Formula	Symmetry	System	Functional	Result
Sc8C3OS4	R-3m	-	r²SCAN	number of 3d electrons per scandium atom in filled states 1.7; occupied Sc 3d band center relative to the Fermi level -3.44 eV; number of 2p electrons per carbon atom in filled states 3.5; occupied C 2p band center relative to the Fermi level -2.56 eV; number of 2p electrons per oxygen atom in filled states 5.0; occupied O 2p band center relative to the Fermi level -6.00 eV
ScNb6Cl18	R-3	-	r²SCAN+rVV10	mean net atomic charge of Sc from Bader analysis 2.03 e; mean net atomic charge of Nb from Bader analysis 1.46 e; mean net atomic charge of Cl from Bader analysis -0.60 e
LaY$_2$InN	P4/mmm	-	r²SCAN	mean net atomic charge of La from Bader analysis 1.26 e; mean net atomic charge of Y from Bader analysis 1.49 e; mean net atomic charge of In from Bader analysis -2.21 e; mean net atomic charge of N from Bader analysis -2.03 e
Sr$_2$YPuO$_6$	P2$_1$/c	-	r²SCAN	nearest-neighbour bond length d(Pu–O) 2.14 angstrom; nearest-neighbour bond length d(Y–O) 2.25 angstrom; nearest-neighbour bond length d(Sr–O) 2.50 angstrom
MgMnRu$_2$C	P4/mmm	-	r²SCAN	modulus of rigidity (G) 103 GPa; Young's modulus E 260 GPa; Poisson's ratio σ 0.27; volumetric mass density 7.51 g/cc; K 182 GPa; Ranganathan–Ostoja-Starzewski anisotropy index 0.62
C15 NpFe2	Fd-3m	237Np Mössbauer spectrum	r²SCAN	Np Mössbauer shift δ (w.r.t. NpAl$_2$) -25 mm/s; e²qQ for Np 0.00 mm/s
RbTl$_4$Br$_5$	Immm	-	r²SCAN+rVV10	enthalpy of formation -1.1 eV atom⁻¹
Gd$_2$RuGa$_6$	Fm$\bar{3}$m	-	r²SCAN	number of 4s electrons per gallium atom in filled states 1.0; occupied Ga 4s band center relative to the Fermi level -6.49 eV; number of 4p electrons per gallium atom in filled states 2.0; occupied Ga 4p band center relative to the Fermi level -3.28 eV